crystal	symmetry	experiment	method	result
hexagonal NbP	P6₃/mmc, hexagonal	NbP (tetragonal, I41md): density = 6.5 g/cm³ (298 K)	r2SCAN	mass density 6.44 g/cm³; energy above the convex hull of competing phases 73 meV atom⁻¹; cohesive energy (E_coh) 5.94 eV per atom; N(EF) 0.48 per eV per atom
orthorhombic Na₄In₂O	Cmmm, orthorhombic	-	r2SCAN	mass density 3.36 g/cm³; energy above the convex hull of competing phases 93 meV atom⁻¹; cohesive energy (E_coh) 2.34 eV per atom; N(EF) 0.34 per eV per atom
monoclinic K₃Ni₂P₂	C2/m, monoclinic	-	PBEsol	mass density 3.02 g/cm³; N(EF) 0.50 per eV per atom
hexagonal ordered W₀.₅Mo₀.₅SeS	P6̄m2, hexagonal	-	r²SCAN+D4	mass density 7.15 g/cm³; energy above the convex hull of competing phases 43 meV atom⁻¹
rhombohedral Nb₄C₂PCl₂	R3m, rhombohedral	-	r²SCAN+rVV10	mass density 5.98 g/cm³; energy above the convex hull of competing phases 7 meV atom⁻¹; cohesive energy (E_coh) 6.49 eV per atom; N(EF) 0.29 per eV per atom
cubic Sc₂CuBe	Fm3̄m, cubic	-	r2SCAN	mass density 4.07 g/cm³; energy above the convex hull of competing phases 67 meV atom⁻¹; cohesive energy (E_coh) 4.08 eV per atom; N(EF) 0.72 per eV per atom
MoGeSi	P4/nmm	-	r2SCAN	mass density 7.26 g/cm³; cohesive energy (E_coh) 5.03 eV per atom; N(EF) 0.111 per eV per atom
tetragonal ordered AcHg₀.₅Cd₀.₅Ga₃	P4̄m2, tetragonal	-	PBEsol	mass density 8.96 g/cm³; N(EF) 0.18 per eV per atom